DFT results

transition-state theory on rev-vdW-DF2//r2SCAN+rVV10 predicts that the reaction O-Ni(EtCp)* + H2O → O-Ni(OH)* + EtCpH (co-reactant's ligand exchange; following O-H* + Ni(EtCp)2 → O-Ni(EtCp)* + EtCpH; the grafted Ni is bonded to one O and one OH of the surface) on α-cristobalite SiO₂(101) with 4.9 Q3 silanols (single Si-OH) per nm² (slab model with a 1.63 nm² lateral cell) (remark: r2SCAN+rVV10 missed its lab check on barriers; a lower path may exist; the products lie above the transition state) has a log10 of the number of barrier crossings per second per free site from the gas at 1 Torr, 100 °C of -6.1, a log10 of the number of barrier crossings per second per free site from the gas at 1 Torr, 200 °C of -4.4, a log10 of the number of barrier crossings per second per free site from the gas at 1 Torr, 300 °C of -3.3, a log10 of the number of barrier crossings per second per free site from the gas at 1 Torr, 400 °C of -2.5, a log k (base 10, s⁻¹) referenced to the adsorbed state, T = 100 °C of -4.1 and a log k (base 10, s⁻¹) referenced to the adsorbed state, T = 200 °C of -0.6.